crystal, case, method, remark, result
"3rd TS of Ga-P scission in GaP wet etching (etchant HF, water solvent, cluster model Ga(OH)₂(H₂O)-PH₂)", "6 further explicit waters, etchant at 1 mol/L, a path on which the metal first binds the new group; at this point: Ga-P breaks", B3LYP-D4/C-PCM, -, Ga–P(leaving group) distance 3.003 angstrom; magnitude of the imaginary vibrational frequency 59 cm⁻¹
transition state in the aqueous cleavage of the Ga-P bond of Ga(OH)2(H2O)-PH2 (a cluster model of GaP) by OH⁻, "no further explicit waters, etchant at 1 mol/L, hydrolysis; at this point: Ga-O forms, Ga-P breaks and H transfer", B3LYP-D4/C-PCM, -, Ga–P(leaving group) distance 3.161 angstrom; magnitude of the imaginary vibrational frequency 164 cm⁻¹; d(Ga–O) of the forming bond 2.042 angstrom; angle between the forming bond and the leaving-group bond 72 deg
TS2 for aqueous Ga–P hydrolysis of Ga(OH)₂(H₂O)-PH₂ (GaP cluster model) by H2O, "3 further explicit waters, in pure water, hydrolysis; at this point: Ga-P breaks", B3LYP-D4/C-PCM, -, Ga–P(leaving group) distance 2.914 angstrom; magnitude of the imaginary vibrational frequency 82 cm⁻¹
the second transition state in the aqueous cleavage of the Ga-P bond of Ga(OH)2(H2O)-PH2 (a cluster model of GaP) by HF, "6 further explicit waters, etchant at 1 mol/L, a path on which the metal first binds the new group; at this point: 2 H transfers", B3LYP-D4/C-PCM, -, Ga–P(leaving group) distance 2.354 angstrom; magnitude of the imaginary vibrational frequency 1083 cm⁻¹
second transition state for cleavage of the Ga–P bond in the GaP cluster model Ga(OH)₂(H₂O)-PH₂ by OH⁻ in water, "4 further explicit waters, etchant at 1 mol/L, hydrolysis; at this point: H transfer", B3LYP-D4/C-PCM, -, Ga–P(leaving group) distance 4.048 angstrom; magnitude of the imaginary vibrational frequency 801 cm⁻¹
TS1 structure for attack of HCl on Ga(OH)₂(H₂O)-PH₂ (a molecular model of GaP) leading to Ga–P cleavage in water, "3 further explicit waters, etchant at 1 mol/L, its parts already together, a path on which the metal first binds the new group; at this point: Ga-Cl forms", B3LYP-D4/C-PCM, the vibrations don't confirm a saddle, Ga–P(leaving group) distance 2.320 angstrom; magnitude of the imaginary vibrational frequency 16 cm⁻¹; d(Ga–Cl) of the forming bond 3.253 angstrom; angle between the forming bond and the leaving-group bond 90 deg
first transition state in the aqueous oxidation of the Ga-P bond of GaCl2(H2O)-PH2 (a cluster model of GaP) by Br2, "3 further explicit waters, etchant at 1 mol/L, multistep oxidation; at this point: P-Br forms and Br-Br breaks", B3LYP-D4/C-PCM, -, Ga–P(leaving group) distance 2.366 angstrom; magnitude of the imaginary vibrational frequency 68 cm⁻¹
the fourth intermediate in the aqueous oxidation of the Ga-P bond of Ga(OH)2(H2O)-PH2 (a cluster model of GaP) by H2O2 with H3O⁺, "3 further explicit waters, etchant at 1 mol/L, its parts already together, multistep oxidation; at this point: with the bond whole and a new group other than water on the metal after the oxidant has split", B3LYP-D4/C-PCM, -, Ga–P(leaving group) distance 2.408 angstrom
third transition state in the aqueous oxidation of the Ga-P bond of Ga(OH)2(H2O)-PH2 (a cluster model of GaP) by H2O2, "3 further explicit waters, etchant at 1 mol/L, multistep oxidation; at this point: Ga-P breaks", B3LYP-D4/C-PCM, -, Ga–P(leaving group) distance 3.379 angstrom; magnitude of the imaginary vibrational frequency 32 cm⁻¹
"3rd TS of Ga-P scission in GaP wet etching (etchant H₃PO₄, water solvent, cluster model GaCl₂(H₂O)-PH₂)", "3 further explicit waters, etchant at 1 mol/L, a path on which the metal first binds the new group; at this point: Ga-P breaks", B3LYP-D4/C-PCM, -, Ga–P(leaving group) distance 3.061 angstrom; magnitude of the imaginary vibrational frequency 77 cm⁻¹
fourth transition state in the aqueous oxidation of the Ga-P bond of GaCl2(H2O)-PH2 (a cluster model of GaP) by H2O2, "3 further explicit waters, etchant at 1 mol/L, multistep oxidation; at this point: Ga-P breaks", B3LYP-D4/C-PCM, -, Ga–P(leaving group) distance 3.259 angstrom; magnitude of the imaginary vibrational frequency 60 cm⁻¹
the first transition state in the aqueous cleavage of the Ga-P bond of Ga(OH)2(H2O)-PH2 (a cluster model of GaP) by water, "2 further explicit waters, in pure water, hydrolysis; at this point: H transfer", B3LYP-D4/C-PCM, -, Ga–P(leaving group) distance 2.375 angstrom; magnitude of the imaginary vibrational frequency 1180 cm⁻¹
"Int2 (GaCl₂(H₂O)-PH₂ + HF, Ga–P cleavage, GaP cluster model, aq.)", "3 further explicit waters, etchant at 1 mol/L, a path on which the metal first binds the new group; at this point: with the bond whole and a new group other than water on the metal", B3LYP-D4/C-PCM, -, Ga–P(leaving group) distance 2.562 angstrom; gallium–fluorine distance in the new bond 1.860 angstrom; ∠(new ligand–central atom–leaving group) 84 deg
second transition state in the aqueous cleavage of the Ga-P bond of Ga(OH)2(H2O)-PH2 (a cluster model of GaP) by acid hydrolysis with H3O⁺, "1 further explicit water, etchant at 1 mol/L, hydrolysis; at this point: Ga-P breaks", B3LYP-D4/C-PCM, -, Ga–P(leaving group) distance 3.743 angstrom; magnitude of the imaginary vibrational frequency 39 cm⁻¹
second TS in the aqueous Ga-P bond-breaking reaction between H₃PO₄ and the GaCl₂(H₂O)-PH₂ cluster model of GaP, "3 further explicit waters, etchant at 1 mol/L, a path on which the metal first binds the new group; at this point: 2 H transfers", B3LYP-D4/C-PCM, -, Ga–P(leaving group) distance 2.352 angstrom; magnitude of the imaginary vibrational frequency 1112 cm⁻¹
intermediate in the aqueous cleavage of the Ga-P bond of Ga(OH)2(H2O)-PH2 (a cluster model of GaP) by acid hydrolysis with H3O⁺, "no further explicit waters, etchant at 1 mol/L, hydrolysis; at this point: with the bond whole and no new group other than water on the metal", B3LYP-D4/C-PCM, -, Ga–P(leaving group) distance 2.398 angstrom
first transition state in the aqueous cleavage of the Ga-P bond of GaCl2(H2O)-PH2 (a cluster model of GaP) by acid hydrolysis with H3O⁺, "3 further explicit waters, etchant at 1 mol/L, hydrolysis; at this point: H transfer", B3LYP-D4/C-PCM, -, Ga–P(leaving group) distance 2.351 angstrom; magnitude of the imaginary vibrational frequency 1056 cm⁻¹